{"formula": "Ca2AlF8", "sg": "C2/m, #12", "case": "(100) slab, 13.1 Å thick layer", "xc": "mBEEF", "remark": "doubtful: it includes the strain energy of another functional's geometry", "E_surf [J/m²]": 0.71}
{"formula": "Ca2Pt2Pd2P3", "sg": "I-4m2, #119", "case": "(100) slab, 8.2 Å thick layer", "xc": "optB88-vdW", "remark": "doubtful: it includes the strain energy of another functional's geometry", "E_surf [J/m²]": 1.39}
{"formula": "Ti8Nb", "sg": "I4/mmm, #139", "case": "(001) slab, 8.0 Å thick layer", "xc": "vdW-DF2", "remark": "doubtful: it includes the strain energy of another functional's geometry", "E_surf [J/m²]": 1.48}
{"formula": "Ga2AlAs3", "sg": "C2", "case": "(100) surface, 6.0 Å film", "xc": "HSE06", "E_surf [J/m²]": 0.80}
{"formula": "Sr2Sc2O5", "sg": "C2/m, #12", "case": "(010) slab, 8.2 Å thick layer", "xc": "r²SCAN+rVV10", "E_surf [J/m²]": 1.25}
{"formula": "orthorhombic NiGe", "case": "(010) slab, 3.4 Å thick layer", "xc": "r²SCAN+rVV10", "remark": "doubtful: it includes the strain energy of another functional's geometry", "E_surf [J/m²]": 1.58}
{"formula": "Na2HgSnSe4", "sg": "I-4", "case": "(100) surface, 16.8 Å film", "xc": "PET-OMAD-S (machine-learned potential)", "E_surf [J/m²]": 0.18}
{"formula": "Co2ZnSi", "sg": "Fm-3m, #225", "case": "(110) slab, 5.9 Å thick layer", "xc": "MACE-MPA-0 (machine-learned potential)", "E_surf [J/m²]": 1.48}
{"formula": "CrB-type SrGe", "sg": "Cmcm, #63", "case": "(001) slab, 14.5 Å thick layer", "xc": "LDA", "remark": "doubtful: it includes the strain energy of another functional's geometry", "E_surf [J/m²]": 0.75}
{"formula": "In2Al", "sg": "C2/c, #15", "case": "(001) slab, 13.3 Å thick layer", "xc": "r2SCAN", "E_surf [J/m²]": 0.51}
{"formula": "LaPtRhGe2", "sg": "P4/nmm, #129", "case": "(100) slab, 8.5 Å thick layer", "xc": "WC", "remark": "doubtful: it includes the strain energy of another functional's geometry", "E_surf [J/m²]": 1.38}
{"formula": "Ir2Ni5Ga", "sg": "Fmmm, #69", "case": "(110) slab, 4.2 Å thick layer", "xc": "HSE06", "remark": "doubtful: it includes the strain energy of another functional's geometry", "E_surf [J/m²]": 1.19}